Simulation summary

HSE06 gives Cs2MgPbSSe3 (space group Cm) an average distance between Se and its 2 nearest neighbours of 2.643 Å and an average distance between S and its 2 nearest neighbours of 2.511 Å.